Calculated properties

α-cristobalite SiO₂(101) with a single-silanol density of 4.9 nm⁻², band of the O-H stretch of weakly hydrogen-bonded OH bonded to Si (the higher in wavenumber of 2 such; one mode per cell) at the reacting site before the step O-HfBr3* + H → O-HfBr2* + HBr (earlier: HfBr4 binds at O-H and loses Br as HBr), 1.6 nm² cell / rev-vdW-DF2 / d_avg of the bonds involved in the stretching mode: 0.975 Å